BaAlSi (P4/nmm) by r²SCAN, with independent particles → thin-film extinction coefficient (k) at λ = 365 nm 2.92, film n at 365 nm 2.66
BiAsO3 (P21/m) by HSE06 → ΔHf -1.16 eV atom⁻¹
Y2O2S (yttrium oxide sulfide) (Immm, #71), wavelength: 266, thickness: 1000, diameter: 30, bias: 2, gap: HSE06, bands: semilocal by a photodiode's simulation (drift-diffusion, with HSE06's gap and AMSET on r²SCAN's bands) → bandwidth (BW) as a photodiode 2.02 GHz, quantum efficiency under 266 nm illumination 28 %, bandwidth × quantum efficiency 0.57 GHz, saturation current density J_sat 837.9 A/cm²
Bi3 Lu1 O6 (P2_1/c, #14), wavelength: 193 by HSE06 → HSE06 refractive index at 193 nm 2.70, double refraction at 193 nm calculated from HSE06 hybrid-functional bands 0.175